Calculated properties

Task: estimate the DFT (r2SCAN) result for an O atom (bonded to 1 In and 2 Ga; 3.73 Å from the defect) at interstitial H (charge +1; as a hydroxyl; nearest metals Ga at 2.4 Å, Ga at 2.5 Å, Ga at 2.9 Å, Ga at 2.9 Å and In at 3.4 Å) in amorphous indium gallium zinc oxide with an atomic ratio of In:Ga:Zn = 2:3:1 (remark: such values missed their lab check; a learned potential made the glass).
Answer: ¹⁷O quadrupolar coupling constant C_Q 5.71 MHz and electric field gradient asymmetry parameter 0.45

Task: estimate the HSE06 on r2SCAN geometries result for an O atom (bonded to 2 In and 2 Zn; 2.98 Å from the defect) at interstitial H (charge -1; as a hydroxyl; nearest metals Zn at 2.4 Å, In at 2.5 Å, Zn at 2.8 Å, Zn at 2.8 Å and Zn at 2.9 Å) in amorphous InZnO_x (In/Zn = 2/1) (remark: such values missed their lab check; a learned potential made the glass; it may ionize in a larger cell; metals trap two of the electrons, and in HSE06 such forms are almost never as stable as charge +1; includes a lasting rearrangement of the glass).
Answer: ¹⁷O quadrupolar coupling constant C_Q 2.39 MHz

Task: estimate the DD-r2SCAN result for As on Si's site next to Pt on Si's site in diamond cubic Si (Fd-3m) (net spin 1 μB at charge 0 and 2 μB at charge -1) (remark: the spin is unsure).
Answer: mass-weighted displacement ΔQ between charge states 0 and -1 1.52 amu^½ Å and maximum ionic displacement between the 0 and -1 charge states 0.09 angstrom

Task: estimate the detailed balance with unit sticking on RPBE//rev-vdW-DF2 result for AlH2(CH3) adsorbed on Al-terminated D023-ZrAl3(110) (remark: the same calculation in rev-vdW-DF2 missed its lab check on binding energies).
Answer: log10 k_des (s⁻¹) at 200 °C -0.3, log10 k_des (s⁻¹) at 300 °C 2.8 and log10 k_des (s⁻¹) at 400 °C 4.9

Q: What does rev-vdW-DF2 give for HCOOH* → CHOH* + O* on Ir(111) at a MeCp precoverage of 1.9 nm⁻² (cell cross-section 1.61 nm^2) (remark: this method missed its lab check on clean surfaces' barriers; any barrier to entering the layer is left out)?
A: The apparent activation barrier, referenced to the gas-phase reactant is 0.12 eV.

Task: estimate the rev-vdW-DF2 result for the band of the bend of OH bonded to Hf and Si (one mode per cell) at the reacting site after the step O-HfCl3* + O → O-HfOCl2* + Cl (earlier: HfCl4 binds at O-H and loses Cl as HCl) on α-cristobalite SiO₂(101) surface with 4.9 single silanol groups per nm² (supercell cross-section 1.6 nm²) (remark: such values missed their lab check in r2SCAN+rVV10; the product may have lower forms).
Answer: harmonic frequency ω 1026 cm⁻¹

Task: estimate the result of a mean-field microkinetic model on r2SCAN+rVV10//rev-vdW-DF2 (worse than guessing on published processes) for thermal ALD of CuAl2 on Al/Cu-terminated θ-CuAl2(101) from [Cu(iPr-amd)]2, then Al(C2H5)3 (doses: 10 Pa for 2 s then 100 Pa for 10 s, with 5 s purges, iPr-amd: N,N'-diisopropylacetamidinate) (remark: this model missed its lab check; growth from the precursor alone may be false; the precursor already loosens a ligand as it lands; the model has no sink for the precursor's carbon, so any that stays limits growth; saturation is unsure, as dense layers rebuild the surface; no growth of CuAl2, with solid C favoured; that may be false, as this functional puts deposition too far uphill).
Answer: net Al growth per cycle at 100 °C 0.00 atoms/nm², net Cu growth per cycle at 100 °C 0.012 atoms/nm², net Al growth per cycle at 200 °C 0.0061 atoms/nm², net Cu growth per cycle at 200 °C 0.00 atoms/nm², net Al growth per cycle at 300 °C 0.00 atoms/nm² and net Cu growth per cycle at 300 °C 0.00 atoms/nm²

Q: What does r2SCAN on r2SCAN+rVV10 geometries give for the reaction Si-Si + HCl → Si-Cl + H-Si of one molecule with one Si-Si bond in hydrogenated amorphous silicon (a-Si:H) containing 10% hydrogen (H₁₂Si₁₀₈ supercell) (reaction at one typical bond 2.41 Å long, with 4 Si around the attacked silicon and 4 Si around the outgoing one, whose remaining bonds lie 90°, 107° and 118° from the reacting bond) (remark: barely checked against measurements; a learned potential made the glass; other bonds change too; probably about 0.2 eV too low, to judge by coupled cluster on molecules; the highest of 2 saddles)?
A: The barrier height from the molecule's lowest-energy configuration adjacent to the bond is 0.20 eV.

Q: What does HSE06 on r2SCAN geometries give for an In atom (neighbours O at 2.05, 2.08, 2.09 and 2.09 Å; nearest metal Zn at 3.15 Å; 4.49 Å from the defect) at an O vacancy with one H 3.6 Å away (charge 0; as H on metal; the missing O was bonded to 1 In, 1 Ga and 1 Zn; the metals nearest to the vacant site are In at 1.9 Å, In at 2.0 Å, In at 2.1 Å, In at 3.3 Å and In at 3.8 Å) in amorphous indium gallium zinc oxide with an atomic ratio of In:Ga:Zn = 2:1:2 (remark: not checked against measurements; a learned potential made the glass; this method's Ga and In couplings were 30 to 70% too small in two measured radicals; the isotropic part lacks core polarization; this form is never the stable one in HSE06)?
A: The isotropic hyperfine constant A_iso of ¹¹⁵In is 112 MHz, the smallest-magnitude principal value of the ¹¹⁵In hyperfine tensor is 108 MHz, the principal ¹¹⁵In hyperfine coupling constant of intermediate magnitude is 109 MHz and the ¹¹⁵In HFCC (largest-magnitude principal component) is 118 MHz.

Task: estimate the DFT (r2SCAN) result for C on Al's site next to Y on Al's site in alpha-Al2O3 (R-3c) (charge +2, C1 symmetry, local vibrational mode: the 2nd highest of 3) (remark: its lab check passed, but had no case like this).
Answer: harmonic frequency ω 1404 cm⁻¹ and harmonic vibrational wavenumber after ¹²C → ¹³C isotopic substitution of the defect's C 1363 cm⁻¹

Task: estimate the HSE06 ΔSCF on r2SCAN+rVV10 geometries result for a C atom (in C4H10AlO; bonded to 3 H and Al) of the adsorbed product of the step AlMe2(OiPr) → AlMe(OiPr)* + Me* on clean (100) surface of germanium with p(2×2) ordering of buckled dimers (areal coverage of 0.78 per square nanometer) (remark: not checked against measurements; the product may have lower forms).
Answer: C 1s binding energy shift relative to C bonded to 3 H and Al in gas-phase AlMe2(OiPr) -1.01 eV

Task: estimate the r2SCAN+rVV10 result for the reaction OH* + NH3 → NH2* + H2O (surface group's replacement) on hydroxylated wurtzite ZnO(0001) with 5.6 bridging OH/nm² (periodic surface cell, 1.08 nm²) (remark: the polar slab has an unscreened field).
Answer: Bader charge on the reacting O atom in the transition state -1.26 e, Bader charge on the reacting N atom in the transition state -1.22 e and Bader charge on the reacting H atom in the transition state 0.59 e

Q: What does r2SCAN+rVV10 give for zinc blende ZnO with Y on 12.5% of the cation sites and compensating vacancies on 6.25% of the cation sites (stress-free, one quasi-random Zn39Y6O48 cell) (remark: not checked against measurements)?
A: The lattice parameter a is 4.554 angstrom.

Task: estimate the DFT (r2SCAN) result for cleavage fracture on a (100) plane decorated with W_Mo substitutional defects in Mo (Im-3m) (1 W per 4 primitive in-plane unit cells (planar density 2.52 × 10¹⁴ cm⁻²), electrically neutral cell, fracture plane between layers initially 1.58 Å apart) (remark: r2SCAN probably overstates the clean faces' magnetism).
Answer: decohesion energy for complete rigid separation 7.790 J/m^2

Q: What does LC-ωPBE-D3(BJ)/SMD//B3LYP-D4 give for the aqueous cleavage of the Si-O bond of SiF3-OTi(OH)3 (a cluster model of a silicate of Ti) by HF with H3O⁺ (3 further explicit waters, etchant at 1 mol/L, its parts already together, associative path) (remark: this method missed its lab check; includes the metal's uptake of water; the metal may hold too few waters; forms with a further bridge, which can be much lower, were left out)?
A: The Gibbs free energy change from the separated reactants to the product complex at 25 °C is -27.3 kJ/mol.

Task: estimate the DD-r2SCAN result for a Co_Ge center in rutile GeO₂ (total magnetization (μB): 1 for q = 0, 0 for q = -1) (remark: a lower electronic state was found; such values missed their lab check).
Answer: reorganization energy in charge state 0, from the optimized geometry of charge state -1 0.73 eV, mean number of phonons emitted (Huang–Rhys factor) on relaxing in charge state 0 from the charge -1 geometry 9.7, accepting-mode phonon energy ħΩ for charge state 0, along the 0/-1 configuration coordinate 65 meV, reorganization energy in charge state -1, from the optimized geometry of charge state 0 0.75 eV, mean number of phonons emitted (Huang–Rhys factor) on relaxing in charge state -1 from the charge 0 geometry 9.8 and accepting-mode phonon energy ħΩ for charge state -1, along the 0/-1 configuration coordinate 68 meV

Task: estimate the r2SCAN+rVV10 result for Be+Hf co-substituted rocksalt AlN (cation-site fractions: 12.5% Be, 12.5% Hf) (fully relaxed Al₃₆Be₆Hf₆N₄₈ supercell, one special quasi-random structure).
Answer: ECN(N) 5.2 and mean bond length of nitrogen atoms 2.007 angstrom

Q: What does HISS give for missing N atom near the interface of a Si₃N₄ film on GaN(1-100) (3.5 Å from interface 2 in a-Si₃N₄, coordinated by 3 Si) (remark: one site in one model; shallow levels aren't counted; the defect moves or rebonds away from this site)?
A: The preferred charge state in the p-type limit (Fermi level at the GaN VBM) is 1 e and the lowest-energy charge state with the Fermi level at the GaN CBM is -1 e.

Q: What does r2SCAN molecular dynamics give for one impact of a neutral 5 eV F atom on fluorinated monoclinic HfO₂(-111) at a coverage of 18.3 F nm⁻² (incident along the surface normal, aim point 0.1 Å from the topmost Hf, trajectory 0.54 Å from F (1.8 Å above the top) and 0.10 Å from a top Hf, T = 0 K, depth measured down from the topmost host atom (negative above)) (remark: one trajectory, not a mean)?
A: The projectile d_NN (t = 73.8 fs) is 2.37 angstrom, the projectile d_NN (t = 92.6 fs) is 1.84 angstrom, the projectile d_NN (t = 121 fs) is 2.21 angstrom, the projectile d_NN (t = 148 fs) is 1.82 angstrom, the projectile d_NN (t = 190 fs) is 2.17 angstrom and the projectile d_NN (t = 229 fs) is 1.94 angstrom.

Q: What does DFT (r2SCAN) give for an In atom (bonded to 6 O; 2.71 Å from the defect) at interstitial H (charge +1; as a hydroxyl; nearest metals In at 2.7 Å, In at 2.8 Å, In at 3.0 Å, Ga at 3.2 Å and Ga at 3.3 Å) in amorphous InGaZnO4 of low density (5.53 g/cm³) (remark: such values missed their lab check, which had only other elements; a learned potential made the glass; includes a lasting rearrangement of the glass; the sign means little, as η is near 1)?
A: The indium-115 quadrupolar coupling C_Q is -201 MHz and the electric field gradient asymmetry parameter is 0.97.

Q: What does HSE06-D3(BJ) on r2SCAN+rVV10 geometries give for single P atom on free-standing 1L h-BN with a four-atom vacancy of one N plus its three first neighbours (remark: barely checked against measurements; bonds of the sheet break open)?
A: The energy of the most stable site referenced to the pristine-sheet adatom is -8.42 eV.

Task: estimate the r2SCAN with HSE06 band edges result for a C_O center in ceria (CeO₂) (Fm-3m) (optimal growth conditions for doping, C at 0 eV and O at -3.28 eV on a chemical-potential scale where the pure elements are 0) (remark: not checked against measurements).
Answer: formation energy at the VBM for charge state +4 -6.54 eV, formation energy at the VBM for charge state +3 -3.58 eV, formation energy at the VBM for charge state +2 -1.39 eV, formation energy at the VBM for charge state +1 1.10 eV, formation energy at the VBM for charge state -1 7.27 eV and formation energy at the VBM for charge state -2 9.78 eV

Q: What does PBE0-D3(BJ)/SMD//B3LYP-D4 give for the attack of HF(aq) that breaks the Si–N bond of Si(OH)₃-NHSiH₃ (a cluster representing silicon nitride) (2 additional explicit H₂O, etchant at 1 mol L⁻¹, associative reaction path) (remark: this method missed its lab check; ωB97M-V's Si-N barriers are far below those from measured etch rates)?
A: The free energy of activation ΔG_act (25 °C, max. rise from reactants or any prior minimum) is 56.6 kJ/mol and the log10 of the Eyring rate constant per bond (s⁻¹) at 25 °C and 1 M etchant is 2.9.

Q: What does RPBE//r2SCAN+rVV10 give for the reaction Sn(C2H5)* + F* + C2H6(g) → Sn(C2H5)2* + HF(g) at a top Sn atom (originally bonded to 5 O and 1 F) on fluorinated rutile SnO2(110), with 9.3 F per nm² (1.29 nm² cell) (remark: not checked against measurements; a state may be metastable; sensitive to the slab's thickness)?
A: The reaction energy ΔE for taking up the ligand is 2.19 eV.